According to r²SCAN, the (001) Al2Cu2Pt surface (C2/m) (t_film = 17.8 Å) has a density of states within about 0.2 eV of the Fermi energy of 0.277 states/eV per atom.
At the rev-vdW-DF2 level, the (100) MnP-type PtSi surface (t_film = 8.4 Å) shows a density of states within about 0.2 eV of the Fermi energy of 0.319 states/eV per atom.
At the GGA-PBEsol level, alpha-Tl shows a density of states within about 0.2 eV of the Fermi energy of 0.386 states/eV per atom and a ⟨vF⟩ of 12.60 10⁵ m/s.
At the GGA-PBEsol level, ordered Ge0.5Si2.5C (R3m) shows a density of states within about 0.2 eV of the Fermi energy of 0.240 states/eV per atom.
According to PW91, the (001) Mo surface (t_film = 7.9 Å) has a density of states within about 0.2 eV of the Fermi energy of 1.395 states/eV per atom.
According to DFT-LDA, PtRh (P4/mmm) has a density of states within about 0.2 eV of the Fermi energy of 1.828 states/eV per atom.
At the GGA-PBE level, the (11-20) Sn2CuAu surface (P-3m1) (t_film = 4.3 Å) shows a density of states within about 0.2 eV of the Fermi energy of 0.599 states/eV per atom.
At the PBEsol+D3(BJ) level, a (110) film of LiZnP (about 8 Å thick, with Hg for the outermost Li) shows a density of states within about 0.2 eV of the Fermi energy of 0.367 states/eV per atom.
According to GGA-PBEsol, the (001) Zr3CN2 surface (Immm) (t_film = 9.8 Å) has a density of states within about 0.2 eV of the Fermi energy of 0.424 states/eV per atom.
At the PBE+D3(BJ) level, a sheet of NiSe (P4/nmm) (3 layers) shows a density of states within about 0.2 eV of the Fermi energy of 1.232 states/eV per atom.
According to optB86b-vdW, MoReS2Te2 (Cm) has a density of states within about 0.2 eV of the Fermi energy of 0.416 states/eV per atom.
According to vdW-DF-C09, GeSi2C2Sn (Cm) has a density of states within about 0.2 eV of the Fermi energy of 0.074 states/eV per atom.